[DFT-r2SCAN] CaBe2As2 (P-3m1), -2% uniaxial strain along [0001]: lowest optical phonon at the zone centre (negative if imaginary) = 96.92 cm⁻¹
[rigid-ion Morse (force field)] zirconium titanate (Cmmm), [100], [010] shear strain component = +1.5%: lowest optical phonon at the zone centre (negative if imaginary) = 179.4 cm⁻¹
[DFT-PBEsol] CuAgCl2 (P-4m2): lowest optical phonon at the zone centre (negative if imaginary) = 24.55 cm⁻¹
[SevenNet-0 (machine-learned potential)] WMoO6 (P21/m): lowest optical phonon at the zone centre (negative if imaginary) = -103.1 cm⁻¹
[GFN1-xTB (tight binding)] 3R-MoSSe (R3m), -1% biaxial strain in the (0001) plane (remark: doubtful: it relaxed to a cell whose proportions differ from the given one's by over 8%): lowest optical phonon at the zone centre (negative if imaginary) = 170.8 cm⁻¹
[DFT-PBE] LaCuZr₂O₆ (P4/mmm): lowest optical phonon at the zone centre (negative if imaginary) = -147.3 cm⁻¹
[SevenNet-0 (machine-learned potential)] L12 TiCo3 (Pm-3m): lowest optical phonon at the zone centre (negative if imaginary) = 149.9 cm⁻¹
[PET-OMat-S (machine-learned potential)] K2NiO2 (I4/mmm), -3% biaxial strain in the (001) plane: lowest optical phonon at the zone centre (negative if imaginary) = 96.80 cm⁻¹